Calculated properties

α-quartz silica, arsenic-boron pair (As$_\text{Si}$–B$_\text{Si}$), charge -1, spin 1/2, about C1 symmetry, nucleus: O with 1 Si at 1.60 Å and 1 As at 1.89 Å, 1.89 Å from the atom with the most spin | r2SCAN on HSE06 geometries (remark: this charge is never the stable one; in a test radical the isotropic part was over 25% off the all-electron value) | Fermi contact hyperfine coupling a$_{iso}$ of ¹⁷O -162 MHz | axial component of the ¹⁷O hyperfine tensor, (A∥ − A$_{iso}$)/2 -36.9 MHz
monoclinic hafnium oxide, cobalt substituting for hafnium, charge -2, spin 3/2, about C1 symmetry, nucleus: O with 2 Hf at 1.97 to 2.06 Å and 1 Co at 2.06 Å, 2.06 Å from the atom with the most spin | PBEsol on HSE06 geometries | Fermi contact hyperfine coupling a$_{iso}$ of ¹⁷O -14.7 MHz | axial component of the ¹⁷O hyperfine tensor, (A∥ − A$_{iso}$)/2 -3.17 MHz | e²qQ/h for ¹⁷O 0.74 MHz | net spin within the atom's Voronoi cell 0.066 electrons
zinc oxide, carbon substituting for oxygen, charge 0, spin 1, about C1 symmetry, nucleus: O with 4 Zn at 1.97 to 2.00 Å, 3.18 Å from the atom with the most spin, mean of 2 alike | r2SCAN on HSE06 geometries (remark: in a test radical the isotropic part was over 25% off the all-electron value) | Fermi contact hyperfine coupling a$_{iso}$ of ¹⁷O -11.4 MHz | axial component of the ¹⁷O hyperfine tensor, (A∥ − A$_{iso}$)/2 -3.85 MHz
monoclinic zirconia in P2$_{1}$/c, iron substituting for zirconium, charge +2, spin 3, about C1 symmetry, nucleus: O with 1 Fe at 1.80 Å and 2 Zr at 2.18 to 2.21 Å, 1.8 Å from the atom with the most spin | PBEsol on HSE06 geometries (remark: not a gapped ground state in this method) | Fermi contact hyperfine coupling a$_{iso}$ of ¹⁷O -3.26 MHz | axial component of the ¹⁷O hyperfine tensor, (A∥ − A$_{iso}$)/2 -3.69 MHz | e²qQ/h for ¹⁷O -3.25 MHz | net spin within the atom's Voronoi cell 0.236 electrons